a single Ir adatom at a close-packed step of Nb(110)
functional: RPBE
remark: the same calculation in r2SCAN+rVV10 missed its lab check on barriers; the adatom is metastable, as it's lower once it enters or rearranges the surface; the slab's magnetism may be an artefact
terrace hopping barrier, upper terrace: 0.540 eV
step-edge diffusion barrier (hopping along the step's foot): 0.537 eV
step-descent barrier by hopping, from the upper step edge: 1.375 eV
step-edge (Ehrlich–Schwoebel) barrier for interlayer hopping, descent saddle minus terrace saddle: 0.909 eV
Ea for step descent by exchange (initial state at the upper step edge): 0.560 eV
Ehrlich–Schwoebel barrier for exchange (step-descent saddle energy minus terrace saddle energy): 0.094 eV

isolated Rh(ads) at step B (triangular microfacet) of Hf(0001)
functional: RPBE
remark: the same calculation in r2SCAN+rVV10 missed its lab check on barriers
terrace hopping barrier, upper terrace: 0.283 eV
step-edge (Ehrlich–Schwoebel) barrier for interlayer hopping, descent saddle minus terrace saddle: 1.188 eV
Ehrlich–Schwoebel barrier for exchange (step-descent saddle energy minus terrace saddle energy): 0.325 eV

single Ta adatom at a square-microfacet (A-type) step on the Pt(111) surface
functional: r²SCAN+rVV10
remark: this method missed its lab check on barriers; the adatom is metastable, as it's lower once it enters or rearranges the surface; the slab's magnetism may be an artefact
terrace hopping barrier, upper terrace: 0.128 eV
step-edge (Ehrlich–Schwoebel) barrier for interlayer hopping, descent saddle minus terrace saddle: 1.148 eV
Ehrlich–Schwoebel barrier for exchange (step-descent saddle energy minus terrace saddle energy): -0.214 eV

single Ru adatom at a square-microfacet (A-type) step on the Os(0001) surface
functional: r²SCAN+rVV10
remark: this method missed its lab check on barriers
terrace hopping barrier, upper terrace: 0.542 eV
step-edge diffusion barrier (hopping along the step's foot): 1.265 eV
step-descent barrier by hopping, from the upper step edge: 0.848 eV
step-edge (Ehrlich–Schwoebel) barrier for interlayer hopping, descent saddle minus terrace saddle: 0.085 eV
Ea for step descent by exchange (initial state at the upper step edge): 1.114 eV
Ehrlich–Schwoebel barrier for exchange (step-descent saddle energy minus terrace saddle energy): 0.351 eV